orthorhombic K2Pd2CoS4 (Fmmm), spins alternating (010) planes
functional: HSE06 hybrid DFT
total magnetic moment per atom: 0.00 μB per atom

URuGa5 (P4/mmm), +2.4% shear strain between [110] and [001]
functional: HSE06 hybrid DFT
remark: not the ground state
DOS within ~0.2 eV of E_F: 0.320 states/eV per atom
spin polarisation near the Fermi level: -17.77 %
largest on-site spin moment: 1.843 Bohr magnetons

cubic Mg3Pd3P4 (P-43m), on the lattice of Mg3Cu3P4
functional: r2SCAN+rVV10
calculated energy band gap: 0.00 eV

rhombohedral Mg7CuO8 (R-3m), at 15 GPa
functional: mBEEF
total magnetic moment per atom: 0.06 μB per atom